Calculated properties

Compound  Symmetry  System  Functional  Work function [eV]  lab value
orthorhombic TaNbAsP  Imm2, #44  (0 1 0) surface plane, film thickness 5.1 Å  DFT-PBE  4.43  -
ZrN  P63/mmc  (10-10) surface, 5.5 Å film  DFT-PBEsol  3.48  ZrN (Fm-3m): work function 3.9 eV
Cu3Ti-type Cu$_{3}$Sn  -  (1 0 0) surface plane, film thickness 6.4 Å  DFT (r2SCAN)  4.66  -
NbMoN2  P-6m2  (11-20) surface, 8.8 Å film  DFT-PBEsol  4.17  -
face-centered cubic nickel  -  (1 1 0) surface plane, film thickness 7.3 Å  DFT-PBEsol  4.58  work function 5.04 eV (fcc, single crystal, (110) face, photoemission)
monoclinic Co$_{4}$HfZrSi$_{4}$  C2/m, #12  (0 1 0) surface plane, film thickness 5.5 Å  DFT-PBEsol  4.60  -
monoclinic Ni$_{3}$Sn$_{4}$  C2/m, #12  (0 0 1) surface plane, film thickness 14.9 Å  DFT (LDA)  4.59  -
ruthenium dioxide  -  (100) slab, ≈9 Å thick, O → S substitution at the outermost O sites  r²SCAN+rVV10  5.65  -